DFT results

| Formula | Symmetry | Functional | Result |
|---|---|---|---|
| Ni3SiP | Pmc21 | DFT (r2SCAN) | formation energy per atom -0.4 eV atom⁻¹ |
| Na7PaS6 | R3 | DFT (r2SCAN) | calculated Eg (direct) 2.25 eV; calculated band gap in the presence of spin-orbit coupling 2.09 eV |